At the r2SCAN+rVV10 level, the NiAl(110) surface carrying 13.0 adsorbed sulfur atoms per nm², with no adsorbates beforehand (lateral cell area of 0.92 nm²) (remark: a rebuilt layer, which a real surface needn't reach; from a provisional projection; r2SCAN+rVV10's magnetism here may be an artefact) shows a mean ICOHP of the intact Al–Ni back bonds before modification, for surface Al bonded to 1 S of the added atoms of -1.34 eV and a mean ICOHP per intact Al–Ni back bond in the modified surface, surface Al carrying 1 added S of -1.42 eV.